DFT results

[r2SCAN+D3(BJ)] VZr2Se2S4 (C2/m): mass density = 4.342 g/cm^3, average nearest-neighbor distance = 2.472 angstrom, lattice parameter along the a axis = 6.274 angstrom, cell parameter along the b axis = 10.74 angstrom, unit-cell parameter c = 5.895 angstrom, β (conventional cell) = 90.17 deg
[r²SCAN] HfInN2 (P4/mmm): mass density = 10.79 g/cm^3, average nearest-neighbor distance = 2.299 angstrom, mean separation ⟨d⟩ between hafnium and its 6 closest neighbors = 2.312 angstrom, mean separation ⟨d⟩ between indium and its 6 closest neighbors = 2.312 angstrom
[r²SCAN] HgTe (F-43m), -1% uniaxial strain along [110]: mass density = 7.678 g/cm^3, average nearest-neighbor distance = 2.845 angstrom, shortest bond length from Te to its first coordination sphere = 2.845 angstrom, distance from tellurium to the furthest atom in its first coordination sphere = 2.847 angstrom, mean transverse strain ε_trans = 0.351 % [measured: unstrained HgTe (F-43m): density = 8.2 g/cm³ (300 K)]
[r²SCAN] cubic indium mononitride, (110) in-plane biaxial strain of -1.5%: mass density = 6.971 g/cm^3, average nearest-neighbor distance = 2.149 angstrom, shortest bond length from In to its first coordination sphere = 2.149 angstrom, distance from indium to the furthest atom in its first coordination sphere = 2.156 angstrom, out-of-plane strain ε⊥ for the (110) orientation = 1.263 % [measured: unstrained InN (cubic, F-43m): density = 6.97 g/cm³ (X-ray)]
[r²SCAN] ReCr5 (P2/m) (remark: doubtful): mass density = 9.594 g/cm^3, average nearest-neighbor distance = 2.546 angstrom, mean separation ⟨d⟩ between rhenium and its 8 closest neighbors = 2.565 angstrom
[PBEsol] Zn5Ag3Al4 (Cm): mass density = 6.793 g/cm^3, average nearest-neighbor distance = 2.644 angstrom, lattice parameter along the a axis = 9.312 angstrom, cell parameter along the b axis = 9.690 angstrom, unit-cell parameter c = 4.787 angstrom, β (conventional cell) = 120.9 deg
[r²SCAN] CdTlF6 (R-3): mass density = 5.350 g/cm^3, average nearest-neighbor distance = 2.130 angstrom
[r²SCAN] Zr3NbSi4 (Pm): mass density = 5.837 g/cm^3, average nearest-neighbor distance = 2.571 angstrom, lattice parameter along the a axis = 5.249 angstrom, cell parameter along the b axis = 3.772 angstrom, unit-cell parameter c = 6.882 angstrom, β (conventional cell) = 90.66 deg